Compound	System	Functional	Remark	Result
diffusion of subsurface H toward the Si-terminated ZrSi$_2$(021) surface	axes c < a < b, 1.6 H atoms/nm², from its most stable site 2.58 to 5.16 Å deep to that up to 2.58 Å deep, no tunneling	rev-vdW-DF2 + harmonic transition-state theory	not checked against measurements	log10 of the rate coefficient in 1/s at 200 °C 10.9; log10 of the rate coefficient in 1/s at 300 °C 11.3; log10 of the rate coefficient in 1/s at 400 °C 11.6
amorphous HfSiO4	reaction Si-O + HCl → Si-Cl + H-O of one molecule with one Si-O bond, at one 1.65 Å bond picked as typical, with the attacked Si bonded to 4 O, and the leaving O to 1 Si and 2 Hf at angles of 125° and 137° to the bond	transition-state theory on r²SCAN+rVV10	not checked against measurements; a learned potential made the glass; the search is unsure in glasses with a metal; the highest of 2 saddles; rough, as the saddle's unstable mode wasn't resolved; leaves out any barrier to the bond's final parting; no tunnelling or back reaction	log₁₀ of the elementary-step rate constant in s⁻¹ once the molecule has reached the bond, at 400 °C -0.7; log10 per-bond rate (s⁻¹, equilibrated with 1 bar of gas, 400 °C) -16.2; log₁₀ of the elementary-step rate constant in s⁻¹ once the molecule has reached the bond, at 900 °C 4.9; log10 per-bond rate (s⁻¹, equilibrated with 1 bar of gas, 900 °C) -7.2
amorphous SiOC (9 at.% C, no H, modeled as Si$_{42}$C$_{10}$O$_{64}$)	reaction Si-C + H2S → Si-SH + H-C of one molecule with one Si-C bond, for a single site chosen for its low-energy transition state, bond length 1.94 Å, the Si under attack bound to 3 O and 1 C and the departing C to 4 Si, Si–C–Si angles to the bond 106°, 110° and 114°	transition-state theory on r²SCAN+rVV10	not checked against measurements; the glass is a bond-switching model; may be several orders of magnitude too high; no tunnelling or back reaction	log₁₀ of the elementary-step rate constant in s⁻¹ once the molecule has reached the bond, at 25 °C -26.7; log10 per-bond rate (s⁻¹, equilibrated with 1 bar of gas, 25 °C) -26.8
nitrogen ingress at the (110) face of tungsten	6 N adatoms per cell (10.5 per nm²), the least tightly bound one going from its lowest-energy absorbed state up to 2.15 Å deep to the lowest-energy one 2.15–4.3 Å deep, the rest staying on the surface	r²SCAN+rVV10 + harmonic transition-state theory on rescaled rev-vdW-DF2 geometries and vibrations	not checked against measurements	log10 of the rate coefficient in 1/s at 200 °C -10.7; log10 of the rate coefficient in 1/s at 300 °C -6.6; log10 of the rate coefficient in 1/s at 400 °C -3.7
oxygen ingress at the (10$\bar{1}$0) face of ruthenium	7 O adatoms per cell (10.1 per nm²), the least tightly bound one going from its lowest-energy absorbed state up to 2.15 Å deep to the lowest-energy one 2.15–4.3 Å deep, the rest staying on the surface	BEEF-vdW + harmonic transition-state theory on rescaled rev-vdW-DF2 geometries and vibrations	not checked against measurements; the saddle leads to a state with another adatom moved	log10 of the rate coefficient in 1/s at 200 °C -7.2; log10 of the rate coefficient in 1/s at 300 °C -3.6; log10 of the rate coefficient in 1/s at 400 °C -1.1
penetration of atomic chlorine into the aluminum-terminated (110) surface of Al$_3$Ta	1.4 Cl atoms/nm² coverage, out of the favoured surface site into the favoured site 2.15 to 5 Å below the surface	r²SCAN+rVV10 + harmonic transition-state theory on rescaled rev-vdW-DF2 geometries and vibrations	not checked against measurements; rough, as the saddle is mainly a motion of other atoms; the saddle leads to a state with a displaced host atom	log10 of the rate coefficient in 1/s at 200 °C -69.3; log10 of the rate coefficient in 1/s at 300 °C -55.1; log10 of the rate coefficient in 1/s at 400 °C -45.1
non-crystalline GeS$_2$	reaction S-S + CH3OH → S-OCH3 + H-S of one molecule with one S-S bond, one selected 2.06 Å bond with a low TS, the attacked S bonded to 1 S and 1 Ge, the leaving S bonded to 1 S and 1 Ge at 93° to the bond	transition-state theory on r²SCAN+rVV10	not checked against measurements; a learned potential made the glass; other bonds change too; may be several orders of magnitude too high; the highest of 2 saddles; a higher saddle may lie on the way; no tunnelling or back reaction	log₁₀ of the elementary-step rate constant in s⁻¹ once the molecule has reached the bond, at 25 °C -25.1; log10 per-bond rate (s⁻¹, equilibrated with 1 bar of gas, 25 °C) -30.6
nitrogen in-diffusion at the stepped Mo(321) surface	6 N adatoms per cell (10.8 per nm²), the least tightly bound one going from its lowest-energy adsorbed state to its lowest-energy absorbed state up to 2.15 Å deep, the rest staying on the surface	rev-vdW-DF2 + harmonic transition-state theory	not checked against measurements; a whole plane shifted sideways, so it may depend on the slab's size	log10 of the rate coefficient in 1/s at 200 °C -7.8; log10 of the rate coefficient in 1/s at 300 °C -4.1; log10 of the rate coefficient in 1/s at 400 °C -1.6